First-principles data

Crystal & Symmetry & Case & Functional & Result \\
\hline
AuCaIn & #62 & under 4 GPa pressure & DFT-PBEsol & electronic density of states near the Fermi level (within about 0.4 eV) 0.430 states/eV per atom \\
C4Ge3Si5Sn2 & #160 & under 0.5 GPa pressure & DFT (LDA) & electronic density of states near the Fermi level (within about 0.4 eV) 0.190 states/eV per atom \\
C7Si4W3 & #160 & under 7.5 GPa pressure & vdW-DF-cx & electronic density of states near the Fermi level (within about 0.4 eV) 0.327 states/eV per atom \\
Ag2NiPd9 & #123 & (001) biaxial strain, ε_∥ = -3%, ε_⊥ = 0 & DFT-r2SCAN & electronic density of states near the Fermi level (within about 0.4 eV) 1.010 states/eV per atom; electron spin polarization in an energy window around E_F -28.00 % \\
Pt2Se5Te3Zr2 & #6 & +0.8% [010] uniaxial strain & rev-vdW-DF2 & electronic density of states near the Fermi level (within about 0.4 eV) 0.260 states/eV per atom; strain energy E_s 0.450 meV per atom; axial stress under uniaxial loading (tensile positive) 0.738 GPa \\
Rh2Au4In7Sn & Pm & - & DFT-r2SCAN & electronic density of states near the Fermi level (within about 0.4 eV) 0.371 states/eV per atom \\
BaC6Ta4 & #123 & -1% [110] uniaxial strain & r2SCAN+rVV10 & electronic density of states near the Fermi level (within about 0.4 eV) 0.488 states/eV per atom \\
NbSnTi2 & #131 & - & DFT-r2SCAN & electronic density of states near the Fermi level (within about 0.4 eV) 1.104 states/eV per atom; electron spin polarization in an energy window around E_F 1.28 %; largest atomic spin magnetic moment 0.677 μB \\
ReS8W3 & #187 & - & rev-vdW-DF2 & electronic density of states near the Fermi level (within about 0.4 eV) 0.279 states/eV per atom \\
GaMgNi2 & #123 & - & DFT-r2SCAN & electronic density of states near the Fermi level (within about 0.4 eV) 0.512 states/eV per atom \\
C4Ge5Si5 & #160 & under 4 GPa pressure & GFN1-xTB (tight binding) & electronic density of states near the Fermi level (within about 0.4 eV) 0.169 states/eV per atom \\
GaIn2N3Sc9 & #164 & - & DFT-PBEsol & electronic density of states near the Fermi level (within about 0.4 eV) 0.447 states/eV per atom \\